Simulation summary

* amorphous SiO2 with 4.1 OH per nm², reaction O-H* + Ta(NtBu)(NMe2)3 → O-Ta(NtBu)(NMe2)2* + HNMe2 (Ta(NtBu)(NMe2)3 = (tert-butylimido)tris(dimethylamido)tantalum) at a full inhibitor layer of (dimethylamino)trimethylsilane (bound by SiMe3(NMe2) + H* → SiC3H9* + C2H7N; 2.8 per nm²), less one molecule per cell,, 1.45 nm² cell: HSE06-D3(BJ)//r2SCAN+rVV10 (remark: not checked against measurements; one patch of a glass that a learned potential made; the slab has a lower form) reaction energy from the separated reactants to the adsorbed products -1.59 eV, ΔE_rxn (separated reactants → separated products) -0.95 eV
* bare (100)-oriented Ge surface reconstructed into a p(2×2) pattern of tilted dimers, reaction PH2(tBu) → PH2* + tBu* (PH2(tBu) = (tert-butyl)phosphine), 1.28 nm² cell: rev-vdW-DF2//r2SCAN+rVV10 (remark: not checked against measurements) reaction energy from the separated reactants to the adsorbed products -1.33 eV
* H/O/TiN(111) with a full O layer on the next-layer N sites and an H:O ratio of 1:3, H sitting on O, reaction O-H* + Ru(dmbd)(CO)3 → O-Ru(CO)3(dmbd·H)* (Ru(dmbd)(CO)3 = tricarbonyl(2,3-dimethylbutadiene)ruthenium), 0.93 nm² cell: optB88-vdW//r2SCAN+rVV10 (remark: not checked against measurements) reaction energy from the separated reactants to the adsorbed products -0.43 eV
* amorphous HfO2 with 6.7 OH per 100 Å² of surface, reaction [C7H5O2]* + HfCl4 → Cl* + [C7H5O2]HfCl3* at a full inhibitor layer of benzoic acid (bound by PhCOOH + OH* → C7H5O2* + H2O; 5.0 per nm²), less one molecule per cell,, 1.19 nm² cell: HSE06-D3(BJ)//r2SCAN+rVV10 (remark: not checked against measurements; in the adsorbed product the ligand only bridges to the surface; one patch of a glass that a learned potential made; other bonds change too) reaction energy from the separated reactants to the adsorbed products -0.42 eV
* Si(100)(2×1) saturated with one NH2/H pair per dimer (all NH2 on one side of the row), reaction N-H* + HfCl4 → N-HfCl3* + HCl at a full inhibitor layer of butanethiol (bound by BuSH + NH2* → C4H9S* + NH3; 3.4 per nm²), less one molecule per cell,, 1.18 nm² cell: r2SCAN+rVV10 (remark: not checked against measurements) reaction energy from the separated reactants to the adsorbed products -0.08 eV, ΔE_rxn (separated reactants → separated products) 0.23 eV
* 0.50 ML O/Mo(110) in the (2×1) phase (3-fold hollow sites), reaction Ru(tmm)(CO)3 → Ru(tmm)(CO)2* + CO* (Ru(tmm)(CO)3 = tricarbonyl(trimethylenemethane)ruthenium), 1.12 nm² cell: optB88-vdW//r2SCAN+rVV10 (remark: not checked against measurements) reaction energy from the separated reactants to the adsorbed products -0.88 eV
* W(110) (clean surface), reaction Si(OH)(OtBu)3 → Si(OtBu)3* + OH* (Si(OH)(OtBu)3 = tris(tert-butoxy)(hydroxy)silane) at a full inhibitor layer of aniline (bound by aniline → C6H6N* + ½ H2; 2.7 per nm²), 1.48 nm² cell: optB88-vdW//r2SCAN+rVV10 (remark: not checked against measurements) reaction energy from the separated reactants to the adsorbed products -0.78 eV
* Cu(110) (clean surface), reaction MoCl5 → MoCl4* + Cl*, 1.08 nm² cell: optB88-vdW//r2SCAN+rVV10 (remark: not checked against measurements) ΔE_rxn (separated reactants → adsorbed products, surface annealed) -4.43 eV